{"compound": "Si_3≡C• defect near the interface of SiO2 on the polar faces of 4H-SiC", "system": "0.8 Å into the 4H-SiC from interface 2, the C face, (000-1), of 4H-SiC against SiO2, total charge 0, reaction: C• + NH3 → C-NH2 + H", "method": "RPBE", "remark": "one path at one site in one model; not checked against measurements", "Ea,fwd [eV]": 3.30, "back-reaction barrier, Eb,rev [eV]": 0.90, "energy of reaction (final minus initial state) [eV]": 2.40}
{"compound": "three-coordinated Si dangling-bond site (all three neighbours O) near the interface of SiO2 on a Si(001) substrate, interface model 2", "system": "2.6 Å into the amorphous SiO2 from interface 1, total charge 0, reaction: Si• + HF → Si-F + H", "method": "r²SCAN+rVV10", "remark": "one path at one site in one model; the released atom ends up bonded, not free; the reactants have a lower arrangement; not checked against measurements", "Ea,fwd [eV]": 0.23}
{"compound": "N dangling bond (backed by two Si) near the interface of nitrided SiO2 on Si0.75Ge0.25(110) strained to Si", "system": "0.3 Å into the amorphous SiO2 from interface 2, total charge 0, reaction: N-H → bare N + H in a nearby bond", "method": "HSE06 hybrid DFT", "remark": "one path at one site in one model; the bonds that change differ from those named; not checked against measurements", "Ea,fwd [eV]": 3.19}
{"compound": "O vacancy near the amorphous SiO2/amorphous InGaZnO4 interface (model 2)", "system": "0.5 Å into the amorphous InGaZnO4 from interface 2, total charge +2, reaction: H in the O vacancy + H on a nearby anion → the vacancy + H2", "method": "HSE06 hybrid DFT", "remark": "one path at one site in one model; an end point may not be fully relaxed; more than one step, with one saddle converged; not checked against measurements", "Ea,fwd [eV]": 2.36}